First-principles data

- Cs4Li4Se3S (Cm): AM05 (remark: doubtful: it includes the strain energy of another functional's geometry) mixing enthalpy with respect to Cmcm CsLiSe and Cmcm CsLiS 0.911 meV/atom
- Cs4Li4SeS3 (Cm): AM05 (remark: doubtful: it includes the strain energy of another functional's geometry) mixing enthalpy with respect to Cmcm CsLiSe and Cmcm CsLiS 0.821 meV/atom